DFT results

compound  symmetry  case  method  work function φ [eV]
Ti2PtPdSi2  Pmn21  (100) surface, 7.6 Å film  RPBE  4.3